Calculations on an O atom (bonded to 1 In, 1 Ga and 1 Zn at 1.87 to 2.07 Å) in InGaZnO4 (amorphous, quench rate = 270 K/ps) (defect-free, quenched sample 4) with LAK on r2SCAN geometries (remark: such values missed their lab check; a learned potential made the glass) yield an oxygen-17 quadrupolar coupling C_Q of 5.17 MHz.